DFT results

## cubic VGe3 (space group No. 223), Al_Ge, 1 of 24 replaced
GGA-PBE results
ΔE_sub: -0.6 eV

## rock-salt YP (space group Fm-3m), La substituting for Y, 1 in 16
GGA-PBEsol results
ΔE_sub: 0.5 eV

## cubic Co3NiFe8 (space group No. 221), In_Fe, 1 of 16 replaced
r²SCAN results
remark: doubtful: it includes the strain energy of another functional's geometry
ΔE_sub: 0.1 eV

## trigonal Hf2Zr3NbN6 (space group No. 156), Ta_Nb, 1 of 4 replaced
r²SCAN results
remark: doubtful: it includes the strain energy of another functional's geometry
ΔE_sub: 0.0 eV